Simulation summary

crystal & space group & case & functional & average surface formation energy [J m⁻²] & mean surface stress (fxx + fyy)/2 (tension positive) [N/m] \\
\hline
Pd3Te2 & R32 & (11-20) surface, terminated by 2 Te, with 2 Pd beneath and, on the other side, Pd-terminated, with 2 Pd beneath & r2SCAN meta-GGA & 0.79 & 0.3 \\
Ti6O2N & P-31m & (10-11) surface, ending in Ti over Ti and, on the other side, ending in Ti over O, Ti and N & r2SCAN meta-GGA & 2.17 & 1.2 \\
Sc4BS3 & Cmmm & (010) surface, ending in Sc over 2 S and, on the other side, ending in Sc2BS over Sc & r2SCAN meta-GGA & 0.91 & 1.7 \\
B2 ScMg & Pm-3m & (111) surface, Mg-terminated, with Sc beneath and, on the other side, Sc-terminated, with Mg beneath & r2SCAN meta-GGA & 1.35 & 0.3 \\
Y4IrIn & F-43m & (100) surface, terminated by 2 In, with Y beneath and, on the other side, terminated by 2 Ir, with 2 Y beneath & r2SCAN meta-GGA & 1.22 & 0.6 \\
La5Si2Bi2 & Cmce & (110) surface, La-terminated, with La and Si beneath and, on the other side, La-terminated, with Si beneath & r2SCAN+rVV10 & 1.03 & 1.1 \\
VGa & P4/mmm & (100) surface, V-terminated, with Ga beneath and, on the other side, Ga-terminated, with V beneath & r2SCAN meta-GGA & 1.85 & 0.5 \\
Fe3PtN & Pm-3m & (110) surface, FePtN-terminated, with 2 Fe beneath and, on the other side, terminated by 2 Fe, with FePtN beneath & r2SCAN meta-GGA & 2.12 & 0.2 \\